First-principles data

## Al in Fm$\bar{3}$m, #225, decohesion at a (111) layer of selenium atoms substituting for aluminum, Se areal density 3.63 nm⁻², i.e. 1 per 4 in-plane primitive cells, uncharged cell, interlayer spacing 2.30 Å at the cut
RPBE on rescaled r2SCAN geometries results
remark: the same calculation in r2SCAN missed its lab check
change in relaxed work of separation per Se atom (bulk-to-surface segregation energy, negative if embrittling): -1.70 eV
relative change in relaxed work of separation with respect to the pure crystal: -62.8 %